{"formula": "Fe2VN3", "sg": "P3m1", "case": "(11-20) surface, 4.5 Å thick film", "xc": "DFT-PBE", "remark": "doubtful", "DOS near E_F (about ±0.2 eV) [states/eV per atom]": 0.549, "spin polarization near E_F [%]": -22.65, "maximum spin magnetic moment on a single atom [Bohr magnetons]": 1.655}
{"formula": "Co2Si-type Ni2Ge", "case": "(010) surface, 3.8 Å thick film", "xc": "DFT-PBEsol", "DOS near E_F (about ±0.2 eV) [states/eV per atom]": 1.125}
{"formula": "WCoAl", "sg": "P3112", "xc": "DFT-PBE", "DOS near E_F (about ±0.2 eV) [states/eV per atom]": 0.696}
{"formula": "LaFeSi", "sg": "P4/nmm", "case": "(100) surface, 12.1 Å thick film", "xc": "DFT (r2SCAN)", "remark": "doubtful", "DOS near E_F (about ±0.2 eV) [states/eV per atom]": 1.027}